1. clean Ru(0001) surface, reaction [C2H3O2]* + Ru(dmbd)(CO)3 → [C2H3O2]Ru(dmbd)(CO)2* + CO (Ru(dmbd)(CO)3 = tricarbonyl(2,3-dimethylbutadiene)ruthenium) at a full inhibitor layer of acetic acid (bound by AcOH → C2H3O2* + ½ H2; 7.6 per nm²), less one molecule per cell,, 1.57 nm² cell, gas at 10 Pa: transition-state theory on optB88-vdW//r2SCAN+rVV10 (remark: not checked against measurements; from a constrained structure, not a true saddle; the true top may be higher; with estimated vibrations) log10 of the forward rate constant from the adsorbed state (s⁻¹) at 250 °C -12.5
2. clean W(110) surface, reaction MoO2(acac)2 → MoO2(acac)* + acac* (MoO2(acac)2 = bis(acetylacetonato)dioxomolybdenum), 1.48 nm² cell, gas at 10 Pa: transition-state theory on optB88-vdW//r2SCAN+rVV10 (remark: r2SCAN+rVV10 missed its lab check on sticking probabilities; a higher saddle may lie on the way; other bonds change too; the adsorbed molecule has a nearly broken bond; with estimated vibrations) log10 of the forward rate constant from the adsorbed state (s⁻¹) at 250 °C 8.6